Computed values

formula	case	theory	remark	result
amorphous In-Ga-Zn-O (In:Ga:Zn = 3:1:1)	O atom (bonded to 2 Ga and 1 Zn at 1.80 to 1.95 Å), quenched, defect-free, sample ID 2	HSE06 on r2SCAN geometries	such values missed their lab check; a learned potential made the glass	¹⁷O C_Q 4.97 MHz
amorphous In-Ga-Zn-O (In:Ga:Zn = 1:1:4)	O atom (bonded to 1 Ga and 3 Zn; 3.77 Å from the defect) at interstitial H (charge -1; as H on metal; nearest metals Zn at 1.7 Å, Zn at 1.8 Å, Zn at 2.2 Å, Zn at 2.7 Å and Zn at 2.9 Å)	r²SCAN	such values missed their lab check; a learned potential made the glass; usually not the lowest form at this charge	¹⁷O C_Q -2.73 MHz; electric field gradient asymmetry parameter 0.64
amorphous In-Ga-Zn-O (In:Ga:Zn = 2:1:2)	O atom (bonded to 2 Ga and 2 Zn; 3.02 Å from the defect) at an O vacancy (charge 0; the missing O was bonded to 3 In and 1 Ga; nearest metals Ga at 1.6 Å, In at 1.9 Å, In at 2.4 Å, In at 2.4 Å and Ga at 3.5 Å)	HSE06 on r2SCAN geometries	such values missed their lab check; a learned potential made the glass	¹⁷O C_Q 2.57 MHz
amorphous In-Ga-Zn-O (In:Ga:Zn = 4:1:1)	O atom (bonded to 3 In and 1 Ga; 2.61 Å from the defect) at an O vacancy holding two H (charge 0; as two H on metals; the missing O was bonded to 2 In, 1 Ga and 1 Zn; nearest metals Ga at 2.0 Å, In at 2.4 Å, Zn at 2.4 Å, In at 2.5 Å and In at 3.2 Å)	HSE06 on r2SCAN geometries	such values missed their lab check; a learned potential made the glass	¹⁷O C_Q -1.33 MHz
amorphous InGaZnO4 of low density (5.24 g/cm³)	O atom (bonded to 2 In and 1 Ga at 1.83 to 2.19 Å), defect-free, quenched sample 1	r²SCAN	such values missed their lab check; a learned potential made the glass	¹⁷O C_Q 5.05 MHz; electric field gradient asymmetry parameter 0.55
am-In₂O₃	O atom (bonded to 4 In; 2.95 Å from the defect) (the higher in coupling of 2 such) at interstitial H (charge -1; as H on metal; nearest metals In at 1.8 Å, In at 1.9 Å, In at 2.8 Å, In at 2.9 Å and In at 3.5 Å)	HSE06 on r2SCAN geometries	such values missed their lab check; a learned potential made the glass; usually not the lowest form at this charge	¹⁷O C_Q -1.82 MHz
amorphous In-Ga-Zn-O (In:Ga:Zn = 3:1:2)	O atom (bonded to 2 In and 1 Ga at 1.87 to 2.36 Å), quenched, defect-free, sample ID 3	r²SCAN	such values missed their lab check; a learned potential made the glass; the sign means little, as η is near 1	¹⁷O C_Q 1.93 MHz; electric field gradient asymmetry parameter 0.90
amorphous ternary oxide containing indium and zinc in a mole ratio of 1 to 1	O atom (bonded to 2 In and 1 Zn; 2.98 Å from the defect) at interstitial H (charge +1; as a hydroxyl; nearest metals In at 2.5 Å, In at 2.7 Å, In at 2.7 Å, Zn at 2.8 Å and Zn at 2.9 Å)	HSE06 on r2SCAN geometries	such values missed their lab check; a learned potential made the glass; includes a lasting rearrangement of the glass; the sign means little, as η is near 1	¹⁷O C_Q 6.30 MHz